Computed values

Formula, Symmetry, Case, Method, Remark, Surface energy σ [J m⁻²]
CaCuZnAl, R3m, "(11-20) surface, 8.5 Å film", PET-OMAD-S (machine-learned potential), -, 1.06
Mg2InBi, Pmmn, "(100) surface, 8.0 Å film", HSE06 hybrid DFT, doubtful: it includes the strain energy of another functional's geometry, 0.29
ScPd2Ga, P6_3/mmc, "(10-10) surface, 7.4 Å film", HSE06 hybrid DFT, doubtful: it includes the strain energy of another functional's geometry, 1.68
CrCo2Ge, Fm-3m, "(110) surface, 6.0 Å film", WC, doubtful: it includes the strain energy of another functional's geometry, 2.27
Rh, R-3m, "(0001) surface, 19.6 Å film", rVV10, doubtful: it includes the strain energy of another functional's geometry, 2.25
Y3GeTe2, P-3m1, "(10-10) surface, 11.0 Å film", DFT (PBEsol), -, 1.17
YNbSi, P4/nmm, "(100) surface, 7.9 Å film", DFT (PBEsol), -, 1.94
Au5Ag6Ga, Immm, "(001) surface, 17.9 Å film", HISS, doubtful: it includes the strain energy of another functional's geometry, 0.94